magnesium boronitride (Mg3BN3) [P4/mmm, no. 123], neutral Mg vacancy, 2h position, fractional coordinates 0.5, 0.5, 0.26, under magnesium-rich conditions by r2SCAN -> defect formation energy without geometry optimisation 3.68 eV
GeSbTe3 [R-3], neutral Te vacancy, Te-rich by r²SCAN+rVV10 -> defect formation energy without geometry optimisation 1.80 eV, variation of the total magnetic moment 0.0 Bohr magnetons
KSc2F7 [Cmmm], neutral Sc vacancy, Sc-rich by r2SCAN -> defect formation energy without geometry optimisation 20.58 eV, variation of the total magnetic moment 1 Bohr magnetons
Ca2B6O11 [P21/c], neutral B vacancy, site 4e at 0.29 0.06 0.96, B-rich by r2SCAN -> defect formation energy without geometry optimisation 10.95 eV, variation of the total magnetic moment 1 Bohr magnetons
Sc2GeO5 [C2/c, no. 15], neutral O vacancy, 8f site at (0.03, 0.31, 0.55), O-rich conditions by r2SCAN -> defect formation energy without geometry optimisation 5.07 eV, variation of the total magnetic moment 0.0 Bohr magnetons
monoclinic wolframite-type cupric tungstate, neutral O vacancy, at (0.25, 0.11, 0.87), Wyckoff 4g, in the O-rich regime by r2SCAN -> defect formation energy without geometry optimisation 4.72 eV
Sc3SeS3 [I4132, no. 214], neutral S vacancy, μ_S at the S-rich limit by r2SCAN -> defect formation energy without geometry optimisation 4.67 eV, variation of the total magnetic moment 0.0 Bohr magnetons
ordered Ga0.25Al0.75N [P-43m, no. 215], neutral N vacancy, μ_N at the N-rich limit by r2SCAN -> defect formation energy without geometry optimisation 5.89 eV, variation of the total magnetic moment 1 Bohr magnetons
YMn2SiN [Cmcm, no. 63], neutral N vacancy, μ_N at the N-rich limit by r2SCAN -> defect formation energy without geometry optimisation 3.52 eV, variation of the total magnetic moment 0.0 Bohr magnetons
tungsten iron boride W2FeB2 [P4/mbm, no. 127], neutral Fe vacancy, μ_Fe at the Fe-rich limit by r2SCAN -> defect formation energy without geometry optimisation 1.90 eV, variation of the total magnetic moment 2.7 Bohr magnetons
barium nickel silicide BaNi2Si2 [Cmcm, no. 63], neutral Ni vacancy, μ_Ni at the Ni-rich limit by r2SCAN -> defect formation energy without geometry optimisation 1.91 eV, variation of the total magnetic moment 0.0 Bohr magnetons
rock-salt baria, neutral O vacancy, μ_O at the O-rich limit by r2SCAN -> defect formation energy without geometry optimisation 6.30 eV
full-Heusler Rh2MnGe, neutral Mn vacancy, μ_Mn at the Mn-rich limit by r2SCAN -> defect formation energy without geometry optimisation 0.96 eV, variation of the total magnetic moment -6.8 Bohr magnetons
D022 TaAl3 [I4/mmm], neutral Ta vacancy, Ta-rich by r2SCAN -> defect formation energy without geometry optimisation 2.26 eV, variation of the total magnetic moment 0.0 Bohr magnetons
BaSn [Cmcm], neutral Sn vacancy, Sn-rich by r2SCAN -> defect formation energy without geometry optimisation 2.11 eV
clinopyroxene calcium magnesium disilicate, neutral Si vacancy, μ_Si at the Si-rich limit by r2SCAN -> defect formation energy without geometry optimisation 15.84 eV, variation of the total magnetic moment 2 Bohr magnetons
BaPt2Ga2 intermetallic [P21/c, no. 14], neutral Ga vacancy, in the gallium-rich limit, 4e position at fractional coordinates 0.44, 0.65, 0.19 by r2SCAN -> defect formation energy without geometry optimisation 2.43 eV, variation of the total magnetic moment 0.0 Bohr magnetons
rhombohedral perovskite LaNiO3, neutral Ni vacancy, μ_Ni at the Ni-rich limit by r²SCAN+U -> defect formation energy without geometry optimisation 5.25 eV, variation of the total magnetic moment -4 Bohr magnetons
PdAsS [P213, no. 198], neutral Pd vacancy, μ_Pd at the Pd-rich limit by r2SCAN -> defect formation energy without geometry optimisation 1.88 eV, variation of the total magnetic moment 0.0 Bohr magnetons
ordered TiGe0.25Si1.75 [P-1, no. 2], neutral Si vacancy, Wyckoff 2i, x = 0.17, y = 0.62, z = 0.78, silicon-rich growth by r2SCAN -> defect formation energy without geometry optimisation 1.15 eV, variation of the total magnetic moment 0.0 Bohr magnetons
ScTaO4 [Pnc2], neutral Sc vacancy, Sc-rich by r2SCAN -> defect formation energy without geometry optimisation 16.24 eV, variation of the total magnetic moment 1 Bohr magnetons
PZT 75/25 (Pb4Zr3TiO12) [I4mm, no. 107], neutral O vacancy, 8d (0.24, 0, 0.82), O-rich chemical potentials by r2SCAN (remark: Another defect let the crystal relax to a form that is 3 meV per atom lower, so the crystal is unstable at 0 K, and these numbers are for the undistorted form) -> defect formation energy without geometry optimisation 5.56 eV, variation of the total magnetic moment 0.0 Bohr magnetons
SrAl12O19 [P63/mmc], neutral Sr vacancy, Sr-rich by r2SCAN -> defect formation energy without geometry optimisation 11.34 eV
delafossite LaCuO2, neutral La vacancy, μ_La at the La-rich limit by r2SCAN -> defect formation energy without geometry optimisation 12.73 eV, variation of the total magnetic moment 3 Bohr magnetons